α-cristobalite SiO$_2$(101) with a single-silanol density of 4.9 nm⁻², band of the Si-O stretch of OH bonded to Si (mixed with the bend of OH bonded to Si; motion of the slab's own bonds; 7 modes per cell) at the reacting site before the step O-SiMe3* + WF6 → O-WF5* + SiMe3F (earlier: SiMe3(NMe2) binds at O-H and loses NMe2 as HNMe2), 1.6 nm² cell by rev-vdW-DF2 (remark: such values missed their lab check in r2SCAN+rVV10) → harmonic wavenumber (intensity-weighted mean) 896 cm-1